DFT results

At the rev-vdW-DF2//r2SCAN+rVV10 level, the reaction H2O(g) + C2H5* → OH* + C2H6(g) (exchange with a surface group; the molecule's H atom bonds to the surface group's C atom, and the rest of the molecule stays on the surface) at a surface Al atom on otherwise clean AlN(11-20) (a neighbouring N bears H, 1.07 nm² cell) (remark: not checked against measurements) shows a reaction energy from separated reactants to separated products of -1.57 eV. At the RPBE//r2SCAN+rVV10 level, the reaction GeH3SiH3(g) → GeH3* + SiH3* (dissociative adsorption) at neighbouring atoms of two dimers in one row (bare Si and bare Si) on otherwise H-saturated Si(001)(2×1) (lateral cell area of 2.36 nm²) (remark: not checked against measurements; other bonds change too; the product isn't quite the equation's) shows an E(product) − E(separated reactants) of -0.75 eV. According to rev-vdW-DF2, the splitting of adsorbed CH3F into adsorbed CH3 and one fluorine adatom on the silicon-terminated (210) face of HfSi (axis lengths b < c < a) (remark: not checked against measurements) has a reaction energy with each species adsorbed separately of -1.78 eV. According to rev-vdW-DF2//r2SCAN+rVV10, the etch step Cl(g) → Cl (on its neighbour Si), with none of the surface's bonds parted (the first reaction of Cl• near the Si-Si back bond of (*GeCl)(*Si)2SiCl) on Si0.5Ge0.5(100)-(2×1) with one Cl per dimer atom (near the site: one Si atom starts bonded to Si at 2.35, Ge at 2.38, Ge at 2.40, Ge at 2.40 Å, 1.22 nm² cell) (remark: not checked against measurements; its electronic state is in doubt; one random arrangement of the alloy; without the halogen atom's spin-orbit coupling) has an energy of the product relative to the separated reactants of -1.98 eV. According to rev-vdW-DF2, SiH4* → SiH3* + H*, Ni/Si-terminated NiSi(111), 1.9 Me-amd nm⁻² precoverage (1.54 nm² cell, Me-amd: N,N'-dimethylacetamidinate) (remark: not checked against measurements; an adsorbed state may be short-lived; the layer rearranges into a higher form than its reference, and a lower one may exist; the search may have missed a lower arrangement of the layer) has a reaction energy with each species adsorbed separately of -0.96 eV. At the RPBE//rev-vdW-DF2 level, the reaction Zr(N(CH3)2)2(Cp)* → Zr(N(CH3)2)(Cp)* + N(CH3)2* on Al-terminated D023-ZrAl3(110) (remark: this method puts whole depositions too far uphill) shows a reaction energy with each species adsorbed separately of -1.02 eV. According to RPBE//rev-vdW-DF2, the reaction Al(hfac)I2* → AlI2* + hfac* on Al/Cu-terminated η2-CuAl(001) (axes b < c < a) (hfac: hexafluoroacetylacetonate) (remark: this method puts whole depositions too far uphill) has a reaction energy with each species adsorbed separately of -0.11 eV. At the RPBE//rev-vdW-DF2 level, N2H4* → NH2NH* + H*, Ru(0001), 3.1 Me-amd nm⁻² precoverage (1.59 nm² cell, Me-amd: N,N'-dimethylacetamidinate) (remark: not checked against measurements) shows a reaction energy with each species adsorbed separately of -0.64 eV. According to rev-vdW-DF2, the H-transfer step from adsorbed CF3CHO to the Rh(100) surface, CF3CHO* → CF3CO* + H* (remark: not checked against measurements) has a reaction energy with each species adsorbed separately of -0.66 eV. At the HSE06-D3(BJ)//r2SCAN+rVV10 level, the reaction O-H* + O-Ti(OMe)3* → (O)2Ti(OMe)2* + MeOH (later ligand exchange; following O-H* + Ti(OMe)4 → O-Ti(OMe)3* + MeOH; the grafted Ti is bonded to one O and one OH of the surface) on anatase TiO2(001) with a terminal hydroxyl coverage of 4.7 OH/nm² (lateral cell area of 1.28 nm²) (remark: not checked against measurements; may be largely strain) shows a ΔEr to the adsorbed product state, prior to desorption of 0.80 eV. At the r2SCAN+rVV10//rev-vdW-DF2 level, the dissociation of adsorbed HCOOH into adsorbed COOH and H on the Ir(211) surface precovered with 1.6 MeCp ligands per nm² (lateral cell area: 1.82 nm²) (remark: not checked against measurements) shows a reaction energy with each species adsorbed separately of -1.20 eV. According to RPBE//rev-vdW-DF2, the reaction Co(tmeda)Cl2* → CoCl2* + tmeda* on Co/Si-terminated CoSi2(110) (tmeda: tetramethylethylenediamine) (remark: this method puts whole depositions too far uphill) has a reaction energy with each species adsorbed separately of -0.67 eV.